DFT results

When Rb2CuNiCl6 in #164 is calculated with DFT-PBEsol (remark: doubtful), the formation energy is -1.18 eV per atom. We ran DFT-r2SCAN on Al4Si2SeS in #39 and found that its electron effective mass is 0.30 electron masses. When FeAg2 in #62 (lattice parameters set to FePd2 values) is calculated with DFT-r2SCAN, the magnetic moment is 0.96 μB per atom. When diamond cubic silicon in #227 is calculated with SCC-DFTB (tight binding), the energy relative to the P43212 structure is -246.4 meV/atom. We ran DFT-PBEsol on MgCd4Zn2Te7 in #44 (uniaxially strained by +1% along [100]) and found that its electron effective mass is 0.08 electron masses. When TiPt7 in #139 (ε_biax = +0.5% in the (001) plane) is calculated with GFN1-xTB (tight binding), the energy relative to the unstrained cell is 0.115 meV/atom and the mean in-plane stress, positive in tension is 0.667 GPa. When BaSrTi2O6 (BST50) in #44 is calculated with MACE-MPA-0 (machine-learned potential), the formation energy is -3.26 eV per atom. We ran DFT-PBEsol on La2FeCoO6 in R-3 and found that its volume is 11.2 Å³ per atom. When Na5HF4 in #12 is calculated with DFT (LDA), the computed smallest direct gap is 4.902 eV. When RaZn2P2 in #164 is calculated with PET-MAD-S 1.6 (machine-learned potential), the lowest optical phonon at the zone centre (negative if imaginary) is 70.23 cm⁻¹. We ran DFT-r2SCAN on Cs2NaScCl6 double perovskite in Fm-3m (on the lattice of Cs2NaTbCl6) and found that its bulk modulus is 15 GPa. We ran MACE-MPA-0 (machine-learned potential) on In4GaSb4As in #119 and found that its elastic constant C44 is 27.67 GPa, its Poisson's ratio (Hill average) is 0.310, its Vickers hardness (empirical estimate) is 2.934 GPa, its longitudinal speed of sound in a polycrystal is 3.611 km/s, its transverse speed of sound in a polycrystal is 1.895 km/s and its elastic Debye temperature is 195.8 K. We ran r²SCAN+rVV10 on Nb2Ag in #69 and found that its volume is 17.7 Å³ per atom. We ran DFT-r2SCAN on La3FeAl2O9 in #65 (uniaxially strained by -0.8% along [010]) and found that its lattice constant a is 5.417 Å, its lattice constant b is 16.11 Å, its lattice constant c is 3.846 Å, its density is 6.633 g/cm³, its mean distance to the nearest neighbour is 2.038 Å and its shortest distance from La to its first shell of neighbours is 2.619 Å. When Mo3Pt2Cu3 in #155 is calculated with r²SCAN+rVV10, the density of states within about 0.2 eV of the Fermi level is 0.527 states/eV per atom. When In2S2Te in #71 is calculated with DFT-PBEsol, the elastic Debye temperature is 212.6 K.